Simulation summary

O₆Sc₃Y (10-1) surface (P2₁/m), top layer 2 O, then Y, from the bulk band edges | DFT-HSE06 | CBM depth below vacuum 1.64 eV
BaGeSe₄Zn (100) surface (Ama2), top layer half a layer of Ba, then Se, from the bulk band edges | DFT-HSE06 | ionisation energy 4.57 eV
aeschynite-type calcium metatantalate (100) surface, top layer 2 O, then Ca | DFT-r2SCAN | E − E_VBM of occupied surface states 0.81 eV | mean in-plane tensile surface stress -1.7 N/m
strontium metatantalate (SrTa₂O₆) (C2/m), (10-1) surface plane, top layer O, then O and Ta, from the bulk band edges | DFT-HSE06 | CBM depth below vacuum 2.31 eV
G-phase Al₁₆Co₇Zr₆ (110) surface, top layer 2 Al, then 2 Zr | DFT-r2SCAN | work function Φ 4.10 eV
Hf3N4 (C2/m), interstitial Hf | r²SCAN with HSE06 band edges (remark: further charges may be stable) | (4+/3+) thermodynamic transition level above the valence band edge 1.61 eV | (4+/3+) thermodynamic transition level below the conduction band edge 0.28 eV | (3+/2+) thermodynamic transition level above the valence band edge 1.63 eV | (3+/2+) thermodynamic transition level below the conduction band edge 0.25 eV | (2+/+) thermodynamic transition level above the valence band edge 1.87 eV | (2+/+) thermodynamic transition level below the conduction band edge 0.02 eV
CoO₆ScSm₂ (P2₁/c), point defect V_Sc | DFT-HSE06 (remark: further charges may be stable; 4f levels left out) | (0/2-) thermodynamic transition level above the valence band edge 0.62 eV | (0/2-) thermodynamic transition level below the conduction band edge 3.68 eV | (2-/3-) thermodynamic transition level above the valence band edge 1.35 eV | (2-/3-) thermodynamic transition level below the conduction band edge 2.95 eV
BaCaSn₃ (001) surface (Cmce), top layer half a layer of Ba, then BaSn | DFT-r2SCAN | surface energy 0.55 J/m²
Ag2VO2(PO4) (C2/m), (100) surface, ending in O over O | DFT-r2SCAN | surface energy 0.42 J/m²
α-GaPO4 (P3121), (10-11) surface, ending in half a plane of Ga over GaO | DFT-r2SCAN | avg. surface energy γs 1.10 J/m² | E − E_VBM of occupied surface states 1.39 eV | lowest empty surface level below the bottom of the conduction band 0.33 eV | directionally averaged mean tensile surface stress f 0.1 N/m
Ca4Bi2O (I4/mmm), Te on Bi's site | r²SCAN+rVV10 with HSE06 band edges | (+/0) thermodynamic transition level above the valence band edge 1.42 eV | (+/0) thermodynamic transition level below the conduction band edge 0.01 eV
Ca2Co3O8 (P-1), (001) surface, ending in Ca over 4 O | r²SCAN+U | avg. surface energy γs 1.16 J/m² | directionally averaged mean tensile surface stress f -1.0 N/m